Simulation summary

- YGaAlSi (150) (space group Cmcm, no. 63): DFT (r2SCAN) work function 4.00 eV
- SrCu2Ge2 (102) (space group I4/mmm, no. 139): r2SCAN+rVV10 work function 3.30 eV